First-principles data

Q: What does PBEsol give for V$_{3}$GeN (No. 63)?
A: The volume is 11.6 Å³ per atom.

Task: estimate the PBEsol result for Sc8VCu2 (C2/m).
Answer: net magnetic moment 0.27 μB per atom

Task: estimate the PET-OMat-S (machine-learned potential) result for Al$_{7}$InAs$_{7}$P (No. 8) (remark: without LO-TO splitting).
Answer: highest zone-center phonon frequency 409 cm⁻¹

Q: What does PBEsol give for InAg$_{2}$Br$_{5}$ (No. 63)?
A: The hole mass (harmonic mean over directions) is 0.709 m_e.

Task: estimate the HSEsol result for Mg2GdAu (I4/mmm).
Answer: net magnetic moment 0.00 μB per atom

Task: estimate the PBEsol result for AuBa$_{2}$P (No. 160).
Answer: formation energy -0.82 eV per atom

Q: What does PET-OMat-S+D3(BJ) (machine-learned potential) give for Al$_{2}$In$_{4}$NAs$_{5}$ (No. 156)?
A: The lowest optical phonon at the zone centre (negative if imaginary) is 26.77 cm⁻¹.

Q: What does vdW-DF-C09 give for Pb$_{3}$SiSe (No. 74) (fixed Ba$_{3}$SiSe cell)?
A: The density of states within about 0.2 eV of the Fermi level is 0.602 states/eV per atom.

Q: What does LDA give for Rb2N2F (C2/m) (+2.4% shear strain between [001] and [010])?
A: The density of states within about 0.2 eV of the Fermi level is 0.436 states/eV per atom, the energy relative to the unstrained cell is 0.599 meV/atom and the shear stress is 0.419 GPa.

Task: estimate the rev-vdW-DF2 result for Sn$_{3}$STe$_{5}$ (No. 156).
Answer: density of states within about 0.2 eV of the Fermi level 0.581 states/eV per atom

Q: What does PBEsol+D3(BJ) give for a sheet of Tl3Ga3Se4Te2?
A: The calculated smallest direct gap is 0.572 eV.

Task: estimate the vdW-DF-C09 result for ZnLaPTe (No. 166) (remark: doubtful: it includes the strain energy of another functional's geometry).
Answer: formation energy -0.83 eV per atom

Q: What does r2SCAN give for FeLiC$_{2}$O$_{6}$ (No. 148) (remark: not the ground state)?
A: The net magnetic moment is 0.50 μB per atom.

Task: estimate the HISS result for Mo4Ag3 (Fmmm).
Answer: volume 16.0 Å³ per atom

Q: What does r2SCAN give for CaCd$_{3}$O$_{4}$ (No. 65)?
A: The volume is 13.3 Å³ per atom.

Task: estimate the LDA result for Pt$_{2}$HfSe$_{4}$Te$_{2}$ (No. 8) (+2% equibiaxial strain in (001)).
Answer: density of states within about 0.2 eV of the Fermi level 0.218 states/eV per atom